We ran r2SCAN meta-GGA on Cl substituting for Se (6-fold site) in SrCaMnSe3 (space group Cmcm) (1 in 18) (remark: not the ground state) and found that its lattice constant a is 4.184 Å, its lattice constant b is 13.76 Å, its lattice constant c is 11.09 Å, its mean distance from the doped site to its 2 nearest neighbours is 2.667 Å and its change in volume per atom is -1.003 %.

When Nb3AsP2 (space group Fdd2) is calculated with GGA-PBEsol, the volume is 16.1 Å³ per atom.

When TiTa2Nb2(100) surface (space group C2/m) (d_slab = 6.7 Å) is calculated with DFT-LDA (remark: doubtful: it includes the strain energy of another functional's geometry), the surface energy is 3.13 J/m².

We ran HSE06 hybrid DFT on the (110) surface of Mg3HfAu4 (space group P4/mmm) (4.6 Å film) (remark: doubtful: it includes the strain energy of another functional's geometry) and found that its surface energy is 1.05 J/m².